First-principles data

tetragonal CaMnNiP₂ (I4̄m2, #119)
functional: r²SCAN
average Bader volume of Ca: 12.5 Å3
average Bader volume of Mn: 11.5 Å3
average Bader volume of Ni: 12.9 Å3
average Bader volume of P: 19.7 Å3

intermetallic BaIn<sub>4</sub>Ga (Cmcm)
functional: r²SCAN
average Bader volume of Ba: 28.2 Å3
average Bader volume of In: 29.1 Å3
average Bader volume of Ga: 23.1 Å3

silver tungsten chloride (AgWCl<sub>6</sub>) (P-1)
functional: r²SCAN+U+rVV10
average Bader volume of Ag: 18.8 Å3
average Bader volume of W: 11.7 Å3
average Bader volume of Cl: 26.4 Å3

intermetallic Y<sub>2</sub>ScZn<sub>3</sub> (P4/mmm)
functional: r²SCAN
average Bader volume of Y: 17.4 Å3
average Bader volume of Sc: 12.7 Å3
average Bader volume of Zn: 26.6 Å3

intermetallic Sr<sub>2</sub>Au<sub>2</sub>In (C2/c)
functional: r²SCAN
average Bader volume of Sr: 20.6 Å3
average Bader volume of Au: 32.3 Å3
average Bader volume of In: 32.1 Å3

erbium nickel carbide (ErNiC<sub>2</sub>) (Amm2)
functional: r²SCAN
average Bader volume of Er: 13.7 Å3
average Bader volume of Ni: 12.1 Å3
average Bader volume of C: 10.6 Å3

Ta7In (Cmmm)
functional: r²SCAN
average Bader volume of Ta: 18.0 Å3
average Bader volume of In: 21.1 Å3

La12Si6Bi (Im-3)
functional: r²SCAN
average Bader volume of La: 29.7 Å3
average Bader volume of Si: 28.9 Å3
average Bader volume of Bi: 48.7 Å3